Calculated properties

compound & symmetry & case & method & remark & result \\
\hline
Ru3PtPdNi & Pmm2 & +2% biaxial strain in the (001) plane, other dimensions held & PBE & - & density of states within about 0.2 eV of the Fermi energy 1.603 states/eV per atom; energy difference ΔE with respect to the unstrained lattice 18.04 meV atom⁻¹; average in-plane stress (tensile positive) 10.05 GPa \\
orthorhombic La1 Li1 P2 Sn1 & Pmmm & on the lattice of LiLaPbP2 & WC & - & density of states within about 0.2 eV of the Fermi energy 0.308 states/eV per atom \\
S6 Sn1 Ta1 V1 & - & two-dimensional (2D) nanosheet & WC & - & density of states within about 0.2 eV of the Fermi energy 0.536 states/eV per atom; spin polarisation near the Fermi level 66.10 %; max. atomic spin moment m$_s$ 0.984 μ_B \\
cubic Al1 Ni4 Ti1 & F$\bar{4}$3m & -2.4% biaxial strain in the (001) plane, other dimensions held & PBEsol & - & density of states within about 0.2 eV of the Fermi energy 0.811 states/eV per atom; energy difference ΔE with respect to the unstrained lattice 21.96 meV atom⁻¹; average in-plane stress (tensile positive) -12.18 GPa \\
Hf1 Se4 Sn1 & - & two-dimensional (2D) nanosheet, -2% uniaxial strain along a shortest lattice vector & PBE & - & density of states within about 0.2 eV of the Fermi energy 0.183 states/eV per atom; σ$_{2D}$ (uniaxial, tensile positive) -1.334 N/m \\
monoclinic Pd1 S2 Te2 Zr1 & P2/m & - & r2SCAN & - & density of states within about 0.2 eV of the Fermi energy 0.237 states/eV per atom \\
ZrNbH4 & R-3m & - & r2SCAN & - & density of states within about 0.2 eV of the Fermi energy 0.336 states/eV per atom \\
orthorhombic Mn1 V1 Zr1 & Imma & +1.5% uniaxial strain along [010] & PBEsol & - & density of states within about 0.2 eV of the Fermi energy 0.844 states/eV per atom \\
rhombohedral Al2 Hf1 N5 Zr2 & R$\bar{3}$m & on the lattice of HfZr2V2N5 & vdW-DF-cx & - & density of states within about 0.2 eV of the Fermi energy 0.242 states/eV per atom \\
hexagonal Mo1 S4 Ti1 & P$\bar{6}$m2 & - & LDA & doubtful & density of states within about 0.2 eV of the Fermi energy 0.220 states/eV per atom \\
AuCu3-type LaSn$_3$ & - & +2.25% uniaxial strain along [001] & PBE & doubtful & density of states within about 0.2 eV of the Fermi energy 0.628 states/eV per atom; mean Fermi velocity ⟨v$_F$⟩ 5.810 10⁵ m/s \\
rutile WO2 & P42/mnm & - & PBE & - & density of states within about 0.2 eV of the Fermi energy 0.282 states/eV per atom \\